According to DFT-LDA, spinel GeMg2O4 ((110) biaxial strain, ε = -1%) (remark: doubtful) has an orientationally averaged effective hole mass (harmonic average) of 0.972 m_e.
At the DFT (r2SCAN) level, CuInO2 (R-3m) (on the lattice of CuRhO2) (remark: doubtful) shows an orientationally averaged effective hole mass (harmonic average) of 2.224 m_e.
According to DFT (r2SCAN), FeNaO6Sn2 (C2/c) ((001) biaxial strain, ε = +0.8%) (remark: not the ground state; doubtful) has an orientationally averaged effective hole mass (harmonic average) of 3.050 m_e.
At the GLLB-SC level, Ag2KPS4 (I-42m) ((100) biaxial strain, ε = +3%) shows an orientationally averaged effective hole mass (harmonic average) of 0.714 m_e.
At the DFT (r2SCAN) level, O6PbSnTiZr (Imm2) ((001) biaxial strain, ε = +1.2%) shows an orientationally averaged effective hole mass (harmonic average) of 0.643 m_e, an elastic strain energy of 1.839 meV per atom and an avg. in-plane stress (+ = tension) of 2.054 GPa.
According to PBE+D3, Ag3BiO3 (R3c) has an orientationally averaged effective hole mass (harmonic average) of 1.238 m_e.
At the DFT (r2SCAN) level, Zn3S2Se (P3m1) shows an orientationally averaged effective hole mass (harmonic average) of 0.415 m_e.
According to optB88-vdW, MoS3SeW (P3m1) has an orientationally averaged effective hole mass (harmonic average) of 0.790 m_e.
According to DFT-LDA, GeO8Si2Sn (P2/m) (+1.5% biaxial strain in (001), no Poisson relaxation) has an orientationally averaged effective hole mass (harmonic average) of 1.345 m_e.
According to DFT (PBEsol), a freestanding sheet of Bi2Sb4Se6Te3 has an orientationally averaged effective hole mass (harmonic average) of 0.752 m_e.
At the DFT (PBE) level, AlGaO3 (R3c) ((0001) biaxial strain, ε = +0.5%) shows an orientationally averaged effective hole mass (harmonic average) of 1.560 m_e.
At the WC level, InO3Y (R32) (remark: doubtful) shows an orientationally averaged effective hole mass (harmonic average) of 1.721 m_e.
According to rev-vdW-DF2, I3K4P3 (Cm) (remark: doubtful) has an orientationally averaged effective hole mass (harmonic average) of 0.882 m_e.
At the AM05 level, MgN2Si (R3m) (+3% biaxial strain in (0001), no Poisson relaxation) (remark: doubtful) shows an orientationally averaged effective hole mass (harmonic average) of 0.795 m_e.
At the LAK level, Au2GeO2 (C2/c) shows an orientationally averaged effective hole mass (harmonic average) of 0.455 m_e.
According to DFT (PBEsol), CsF6RbSn (P3m1) (+2% biaxial strain in (10-10), no Poisson relaxation) (remark: doubtful) has an orientationally averaged effective hole mass (harmonic average) of 8.454 m_e.
According to LDA (VWN), 2H-MoTe2 (P63/mmc) (at 1 GPa) has an orientationally averaged effective hole mass (harmonic average) of 1.457 m_e.
According to DFT (r2SCAN), NbSe5Ta (P1) (remark: doubtful: the gap is so narrow that the bands may be inverted) has an orientationally averaged effective hole mass (harmonic average) of 0.830 m_e.
At the DFT (r2SCAN) level, In3O14Si2Sr3Ta (P321) shows an orientationally averaged effective hole mass (harmonic average) of 4.015 m_e.
According to DFT (PBE), 6H-SiC (P63mc) (+2.4% biaxial strain in the (11-20) plane) has an orientationally averaged effective hole mass (harmonic average) of 0.636 m_e. In the lab, unstrained SiC (6H, P63mc) shows a hole mass of 1 m_e.
According to DFT (r2SCAN), ordered Sn0.5Si0.5O2 (P-42_1m) (same cell size and shape as SnGeO4) has an orientationally averaged effective hole mass (harmonic average) of 1.674 m_e, an arithmetic mean of the Voigt and Reuss shear moduli of 99.08 GPa, a Young's modulus (Voigt–Reuss–Hill average) of 243.7 GPa, a c11 of 217.2 GPa and a c12 of 62.71 GPa.
At the TPSS level, cubic double perovskite MgO6Sr2Te (Fm-3m) (remark: doubtful) shows an orientationally averaged effective hole mass (harmonic average) of 1.091 m_e.
At the DFT (PBE) level, AlGaMg3O6 (R3m) (remark: doubtful) shows an orientationally averaged effective hole mass (harmonic average) of 3.401 m_e.
At the GLLB-SC level, Cs2I6InK (Fm-3m) ((001) biaxial strain, ε = +2.4%) (remark: doubtful) shows an orientationally averaged effective hole mass (harmonic average) of 1.432 m_e.